r2SCAN run on MoSi2 [I4/mmm], C11b-type, [110] compression, transverse and shear stresses relaxed finished: energy increase ΔE over the unstrained state at 0.8% compressive strain = 1.2 meV per atom, energy increase ΔE over the unstrained state at 2% compressive strain = 7.9 meV per atom, energy increase ΔE over the unstrained state at 4% compressive strain = 32.9 meV per atom, energy increase ΔE over the unstrained state at 6% compressive strain = 77.1 meV per atom, energy increase ΔE over the unstrained state at 8% compressive strain = 142.4 meV per atom, energy increase ΔE over the unstrained state at 10% compressive strain = 230.6 meV per atom
r2SCAN run on Al [Fm-3m], uniaxial strain εzz, z ⊥ (110), εxx = εyy = εxy = 0 finished: energy relative to the unstrained structure at 1.2% tensile strain = 1.1 meV per atom, energy relative to the unstrained structure at 3% tensile strain = 6.2 meV per atom, energy relative to the unstrained structure at 6% tensile strain = 22.3 meV per atom, energy relative to the unstrained structure at 9% tensile strain = 45.4 meV per atom, energy relative to the unstrained structure at 12% tensile strain = 73.3 meV per atom, energy relative to the unstrained structure at 15% tensile strain = 104.4 meV per atom
r2SCAN run on Si [Fd-3m], ordered alloy with Be on 1 of 16 Si sites, neutral Si15Be cell of symmetry F-43m, in shear on (111) along [11-2], other stresses relaxed finished: strain energy at 21% shear strain = 98.1 meV per atom, strain energy at 24.5% shear strain = 131.3 meV per atom, strain energy at 28% shear strain = 166.9 meV per atom, strain energy at 31.5% shear strain = 204.3 meV per atom, strain energy at 35% shear strain = 243.1 meV per atom, strain energy at 38.5% shear strain = 282.4 meV per atom
r2SCAN run on Ga2O3 [C2/m], β-gallia-type structure, axes b < c < a, β = 104°, in shear on (001) along [010], other stresses relaxed finished: strain energy at 1.4% shear strain = 0.3 meV per atom, strain energy at 3.5% shear strain = 2.0 meV per atom, strain energy at 7% shear strain = 7.9 meV per atom, strain energy at 8.8% shear strain = 12.0 meV per atom, strain energy at 9.4% shear strain = 13.8 meV per atom, strain energy at 10.5% shear strain = 16.4 meV per atom
r2SCAN run on AlN [P63mc], ordered alloy formed by replacing 1 out of every 8 Al atoms with In, hexagonal wurtzite, P3m1-symmetric Al7InN8 cell with no net charge, stretched along [0001], free of lateral and shear stress finished: energy relative to the unstrained structure at 1% tensile strain = 1.1 meV per atom, energy relative to the unstrained structure at 2.5% tensile strain = 7.1 meV per atom, energy relative to the unstrained structure at 5% tensile strain = 28.6 meV per atom, energy relative to the unstrained structure at 7.5% tensile strain = 63.8 meV per atom, energy relative to the unstrained structure at 10% tensile strain = 110.9 meV per atom, energy relative to the unstrained structure at 12.5% tensile strain = 167.2 meV per atom
r2SCAN run on Ta [Im-3m], stretched along [110], otherwise unconstrained (remark: past the first instability in r2SCAN) finished: energy relative to the unstrained structure at 40% tensile strain = 984.2 meV per atom
r2SCAN run on HfO2 [P21/c], baddeleyite, a < b < c, β = 100°, compressive load ∥ [001], other σij = 0 (remark: the structure may change to another form before the highest stress; past the first instability in r2SCAN) finished: energy increase ΔE over the unstrained state at 26% compressive strain = 629.1 meV per atom, energy increase ΔE over the unstrained state at 27% compressive strain = 702.5 meV per atom, energy increase ΔE over the unstrained state at 28% compressive strain = 776.1 meV per atom, energy increase ΔE over the unstrained state at 30% compressive strain = 934.5 meV per atom
r2SCAN run on GaN [P63mc], B4 structure, uniaxial strain εzz with z ⊥ (11-20), εxx = εyy = 0 finished: energy relative to the unstrained structure at 1.2% tensile strain = 1.7 meV per atom, energy relative to the unstrained structure at 3% tensile strain = 10.7 meV per atom, energy relative to the unstrained structure at 6% tensile strain = 41.7 meV per atom, energy relative to the unstrained structure at 9% tensile strain = 89.5 meV per atom, energy relative to the unstrained structure at 12% tensile strain = 150.8 meV per atom, energy relative to the unstrained structure at 15% tensile strain = 223.0 meV per atom
r2SCAN run on TiSi2 [Fddd], C54 structure, axes b < a < c, in tension along [110], other stresses relaxed finished: energy relative to the unstrained structure at 14% tensile strain = 176.7 meV per atom, energy relative to the unstrained structure at 14.6% tensile strain = 188.1 meV per atom, energy relative to the unstrained structure at 15% tensile strain = 195.3 meV per atom, energy relative to the unstrained structure at 15.3% tensile strain = 201.3 meV per atom, energy relative to the unstrained structure at 15.6% tensile strain = 207.2 meV per atom, energy relative to the unstrained structure at 16.2% tensile strain = 218.9 meV per atom
r2SCAN run on InP [F-43m], compressed along the [110] axis, cell otherwise free to relax finished: energy increase ΔE over the unstrained state at 12% compressive strain = 129.6 meV per atom
r2SCAN run on GaAs [F-43m], ordered alloy with Mg on 1 of 8 Ga sites, neutral Ga7MgAs8 cell of symmetry F-43m, in tension along [111], other stresses relaxed finished: energy relative to the unstrained structure at 1% tensile strain = 0.7 meV per atom, energy relative to the unstrained structure at 2.5% tensile strain = 4.4 meV per atom, energy relative to the unstrained structure at 5% tensile strain = 17.3 meV per atom, energy relative to the unstrained structure at 7.5% tensile strain = 38.5 meV per atom, energy relative to the unstrained structure at 10% tensile strain = 67.5 meV per atom, energy relative to the unstrained structure at 12.5% tensile strain = 102.8 meV per atom
r2SCAN run on CdTe [F-43m], (111)[1-10] shear loading, all other σij = 0 finished: strain energy at 1.4% shear strain = 0.2 meV per atom, strain energy at 3.5% shear strain = 1.4 meV per atom, strain energy at 7% shear strain = 5.6 meV per atom, strain energy at 10.5% shear strain = 12.4 meV per atom, strain energy at 14% shear strain = 21.7 meV per atom, strain energy at 17.5% shear strain = 33.2 meV per atom
r2SCAN run on CoSi2 [Fm-3m], fluorite structure, uniaxial compression along [110], other stress components relaxed (remark: past the first instability in r2SCAN) finished: energy increase ΔE over the unstrained state at 6% compressive strain = 24.4 meV per atom, energy increase ΔE over the unstrained state at 8% compressive strain = 40.0 meV per atom, energy increase ΔE over the unstrained state at 10% compressive strain = 58.2 meV per atom, energy increase ΔE over the unstrained state at 12% compressive strain = 79.5 meV per atom, energy increase ΔE over the unstrained state at 12.5% compressive strain = 85.3 meV per atom, energy increase ΔE over the unstrained state at 13% compressive strain = 91.2 meV per atom
r2SCAN run on C [Fd-3m], stretched along [110], otherwise unconstrained finished: energy relative to the unstrained structure at 1% tensile strain = 2.0 meV per atom, energy relative to the unstrained structure at 2.5% tensile strain = 12.3 meV per atom, energy relative to the unstrained structure at 5% tensile strain = 46.6 meV per atom, energy relative to the unstrained structure at 7.5% tensile strain = 99.3 meV per atom, energy relative to the unstrained structure at 10% tensile strain = 166.8 meV per atom, energy relative to the unstrained structure at 12.5% tensile strain = 246.3 meV per atom
r2SCAN run on LiNbO3 [R3c], LiNbO3-type crystal, [10-11] tensile test, cell otherwise free to relax (remark: the structure may change to another form before the highest stress; past the first instability in r2SCAN) finished: energy relative to the unstrained structure at 10% tensile strain = 43.9 meV per atom, energy relative to the unstrained structure at 11.2% tensile strain = 52.4 meV per atom, energy relative to the unstrained structure at 12.5% tensile strain = 60.9 meV per atom, energy relative to the unstrained structure at 15% tensile strain = 78.4 meV per atom, energy relative to the unstrained structure at 17.5% tensile strain = 96.7 meV per atom, energy relative to the unstrained structure at 20% tensile strain = 115.4 meV per atom
r2SCAN run on Mo [Im-3m], stretched along [221], otherwise unconstrained finished: energy relative to the unstrained structure at 1% tensile strain = 1.3 meV per atom, energy relative to the unstrained structure at 2.5% tensile strain = 8.1 meV per atom, energy relative to the unstrained structure at 5% tensile strain = 31.1 meV per atom, energy relative to the unstrained structure at 7.5% tensile strain = 66.1 meV per atom, energy relative to the unstrained structure at 10% tensile strain = 110.6 meV per atom, energy relative to the unstrained structure at 12.5% tensile strain = 161.5 meV per atom